{"compound": "tetragonal ScNbGe(001)", "space_group": "I4/mmm", "system": "thickness t = 22.2 Å", "method": "HSE06", "E_vac − E_F [eV]": 2.89}
{"compound": "orthorhombic Nb5Au(100)", "space_group": "Cmmm", "system": "thickness t = 4.6 Å", "method": "vdW-DF3-opt1", "E_vac − E_F [eV]": 4.49}
{"compound": "KMnTe2", "space_group": "I-4m2", "system": "(100) surface, 4.3 Å film", "method": "HSE06", "E_vac − E_F [eV]": 4.83}
{"compound": "SrCaPtAu", "system": "(110) slab, thickness ≈ 8 Å, Ag substituted for the outermost Au", "method": "PBEsol", "remark": "doubtful: the k-mesh, or the interpolation on it, may be too coarse", "E_vac − E_F [eV]": 2.94}